Computed values

Calculations on AgCoBa₂N (space group P4/mmm) with r2SCAN yield a compression modulus of 55 GPa.
With r2SCAN, we obtain for the Mössbauer signal from 121Sb nuclei in Sc₃SbS (space group C2/c) a δIS (Sb, rel. to InSb) of 1.34 mm/s, an e²qQ for Sb of -4.36 mm/s, a zz component of the Sb electric-field-gradient tensor in its principal axis system of 9.94 ×10²¹ V/m² and a ηQ(Sb) of 0.21.
Calculations on PtCoSc₂ (space group P4/mmm) with r2SCAN yield a L* (CIELAB colour) of 72, a CIELAB a* of 4, a colour coordinate b* of -5 and a chroma in the CIE L*a*b* colour space of 6.
With r2SCAN, we obtain for RuSe₃O₉ (space group Cc) a splitting between the top valence band and the next same-spin band of 0.51 eV.
With r2SCAN+SOC, we obtain for Ba3Zn5Sc2O11 (space group F-43m) a valence-band ΔSO of 0.009 eV, a magnitude of the valence-band spin splitting of 0.00 meV and a conduction-band spin splitting of 0.00 meV.
With r2SCAN, we obtain for Fe₂Sb₃Te (space group Pm) a plasma frequency ωp of 2.62 eV, an rms band velocity at the Fermi level of 4.46 ×10⁵ m/s, a product of electrical resistivity ρ and carrier mean free path λ of 34.1 ×10⁻¹⁶ Ω m², a lowest free-carrier plasma energy of 1.48 eV, a plasma frequency along the direction where it is highest of 3.99 eV and a figure of merit ρλ along the optimal transport axis of 15.4 ×10⁻¹⁶ Ω m².
With r2SCAN+U, we obtain for Mn₂MgO₄ (space group Imma) a zz component of the Mg electric-field-gradient tensor in its principal axis system of 1.60 ×10²¹ V/m², a ηQ(Mg) of 0.59, an absolute value of the nuclear quadrupole coupling constant of magnesium of 7.71 MHz and a highest Mg NQR frequency of 2.19 MHz.
Calculations on IrMoNb₆ (space group Amm2) with r2SCAN yield a real dielectric function ε1(633 nm) of -9.7 and an imaginary permittivity ε″ at 633 nm of 30.
With r2SCAN, we obtain for Ga₂Au₃Ca (space group P6₃/mmc) an absolute value of the nuclear quadrupole coupling constant of gallium of 30.1 MHz and a highest Ga NQR frequency of 15.0 MHz.
Calculations on Sr3Au5 (space group Cmcm) with r2SCAN yield a reflectance at 450 nm of 44 %, a reflectance at 550 nm of 49 %, a reflectance at 633 nm of 44 % and a reflectance at 650 nm of 45 %.
Calculations on CuTiHf (space group P4/nmm) with r2SCAN (remark: metallic, and in good metals electrons carry most of the heat) yield an electron thermal conductivity ke at 300 K (WF law) of 22 W m-1 K-1, a B/G of 2.16, a speed of longitudinal sound waves of 4.69 km/s, a shear sound velocity of 2.51 km/s, an average elastic wave velocity vm of 2.80 km/s, a Debye temperature TD of 325 K and a glass limit of κ_lat of 0.82 W m-1 K-1.
Calculations on RhAg₇F₁₂ (space group R3̄) with HSE06 yield a magnitude of the largest Ag magnetic moment within atomic spheres of 0.20 μB and a magnitude of the largest F magnetic moment within atomic spheres of 0.10 μB.
With r2SCAN+U, we obtain for MgTi2O4 (space group P1) a magnetization M of 0.29 μB per atom.
With r2SCAN, we obtain for Mo₃W (space group Immm) (remark: metallic, and in good metals electrons carry most of the heat) an electron thermal conductivity ke at 300 K (WF law) of 130 W m-1 K-1, a B/G of 2.10, a speed of longitudinal sound waves of 6.11 km/s, a shear sound velocity of 3.30 km/s, an average elastic wave velocity vm of 3.68 km/s, a Debye temperature TD of 437 K and a glass limit of κ_lat of 1.1 W m-1 K-1.
With r2SCAN shifted to the HSE06 gap, we obtain for IrCdBa₂O₆ (space group Fm3̄m) an absorption coefficient at 589 nm from direct transitions of 0.00 per μm and a photovoltaic efficiency limit of a 0.5 μm film from direct optical transitions of 15.4 %.
Experimentally, MgTiO3 (geikielite, R-3) has a band gap of 3.7 eV. Calculations on LiNbO3-type MgTiO3 (space group R3c) with GW (G₀W₀@r2SCAN) yield a computed energy band gap of 5.67 eV.